DFT results

AgIn₂Te₃I (Cm), (010) surface, film thickness 6.7 Å by DFT (PBEsol) -> mean NN distance 2.710 Å, geometric slab thickness excluding atomic radii 5.240 Å, minimum nearest-neighbour distance 2.596 Å
Al₂PAs (Pmn2₁), (100) surface, film thickness 9.8 Å by hybrid DFT (HSE06) -> mean NN distance 2.360 Å, geometric slab thickness excluding atomic radii 8.418 Å, minimum nearest-neighbour distance 2.289 Å
WTiO4 (P21), (001) surface, 15.2 Å film by DFT (r2SCAN) -> mean NN distance 1.932 Å, geometric slab thickness excluding atomic radii 17.27 Å, minimum nearest-neighbour distance 1.696 Å
zirconium diselenide (R-3m), nanosheet, 2-layer by HSE06+D3 -> mean NN distance 2.684 Å, out-of-plane distance between the outermost atoms 9.606 Å, mean interlayer d-spacing 6.476 Å
SnGeSSe (Pmmn), (100) surface, film thickness 8.0 Å by DFT (PBEsol) -> mean NN distance 2.518 Å, geometric slab thickness excluding atomic radii 6.208 Å, minimum nearest-neighbour distance 2.420 Å
BaCaCu₂Si₂ (P-3m1), (11-20) surface, film thickness 4.1 Å by DFT (r2SCAN) -> mean NN distance 2.522 Å, geometric slab thickness excluding atomic radii 2.624 Å, minimum nearest-neighbour distance 2.184 Å
manganese diantimonide (Pa-3), (001) surface, film thickness 9.7 Å by DFT (PBEsol) -> mean NN distance 2.625 Å, geometric slab thickness excluding atomic radii 7.125 Å, minimum nearest-neighbour distance 2.527 Å
Sr₃BeN₂O (P4/mmm), (110) surface, film thickness 13.2 Å by hybrid DFT (HSE06) -> mean NN distance 2.070 Å, geometric slab thickness excluding atomic radii 10.84 Å, minimum nearest-neighbour distance 1.535 Å
MgZnS₂ (Pnma), (010) surface, film thickness 5.5 Å by hybrid DFT (HSE06) -> mean NN distance 2.310 Å, geometric slab thickness excluding atomic radii 3.938 Å, minimum nearest-neighbour distance 2.203 Å
orthorhombic ytterbium fluoride, (010) surface, film thickness 10.1 Å by DFT (PBEsol) -> mean NN distance 2.193 Å, geometric slab thickness excluding atomic radii 9.239 Å, minimum nearest-neighbour distance 2.161 Å
Ba₃In₂Ge₂ (Immm), (100) surface, film thickness 8.9 Å by DFT (r2SCAN) -> mean NN distance 3.054 Å, geometric slab thickness excluding atomic radii 8.080 Å, minimum nearest-neighbour distance 2.600 Å
In₄GaAsSb₄ (R3m), (11-20) surface, film thickness 4.5 Å by DFT (r2SCAN) -> mean NN distance 2.682 Å, geometric slab thickness excluding atomic radii 3.074 Å, minimum nearest-neighbour distance 2.595 Å